| Formula | Space group | Method | Lowest ω$_{opt}$(Γ) (< 0 if imaginary) [cm^-1] |
|---|---|---|---|
| Bi$_2$O$_2$Se | I4/mmm | r2SCAN | 15.95 |